Computed values

Task: estimate the DFT-r2SCAN result for the Y$_\text{Hf}$–V$_\text{O}$ complex in monoclinic HfO$_{2}$ (charge +1, on the O site with 3 Hf at 2.04 to 2.14 Å).
Answer: net Bader charge of one oxygen atom located 2.1 Å from the centre of the defect -1.32 e, net Bader charge of one oxygen atom located 2.3 Å from the centre of the defect -1.32 e, net Bader charge of one oxygen atom located 2.4 Å from the centre of the defect -1.36 e, net Bader charge of one oxygen atom located 2.5 Å from the centre of the defect -1.36 e, net Bader charge of one oxygen atom located 2.8 Å from the centre of the defect -1.33 e and net Bader charge of one hafnium atom located 2.8 Å from the centre of the defect 2.59 e

Q: What does r²SCAN on r²SCAN+rVV10 geometries give for a surface O atom (bonded to 2 Zr, and to Hf of the adsorbate; 0.1 Å above the adsorbate-free surface's top heavy atom) beside the adsorbed product of the step Hf(NMe2)3* → Hf(NMe2)2* + NMe2* (earlier: Hf(NMe2)4 dissociates at its bond to NMe2) on bare monoclinic ZrO2(-111) (coverage 0.75 per nm²) (remark: the product may have lower forms)?
A: The ground-state Bader charge of O is -1.27 e and the Bader charge on O in the core-hole state, including the charge of the hole is -0.79 e.